DFT results

| Compound | Space group | Method | Remark | Result |
|---|---|---|---|---|
| orthorhombic B₃AsO₆ | P2₁2₁2₁, orthorhombic | r2SCAN+rVV10 | - | bulk modulus B_0 17 GPa |
| Ca6Cu22In | Fm-3m | r²SCAN | - | formation enthalpy -0.11 eV atom⁻¹ |
| monoclinic Ac₆N₅F | C2/m, monoclinic | PBEsol | - | calculated energy band gap 0.00 eV |
| monoclinic Na₃SbS₄ | C2, monoclinic | LDA | - | theoretical density 2.75 g/cm^3; energy above the convex hull of competing phases 57 meV per atom |
| monoclinic SnCN₂ | Cm, monoclinic | r2SCAN+rVV10 | - | cell volume per atom 18.3 Å^3/atom |
| orthorhombic WK₃AsSe₃ | Pnma, orthorhombic | r2SCANh | - | magnetic moment 0.00 Bohr magnetons per atom |
| orthorhombic Ga₃Sr₂Ge (111) surface | Fmmm, orthorhombic | r²SCAN | on (111), C next to Ga and Sr, H to Ga | r2SCAN dissociative adsorption energy of CH₄ (adjacent fragments) 0.36 eV |
| Zn2Ta2NF11 | Cmme | HSE06 | - | magnetic moment 0.00 Bohr magnetons per atom |